DFT results

splitting of gaseous FeS⁻ into a neutral iron atom and a singly charged sulfur anion; ωB97M-V//ωB97X-D3(BJ) (remark: not checked against measurements; a ground state's spin is unsure); dissociation energy (T = 0 K): 2.67 eV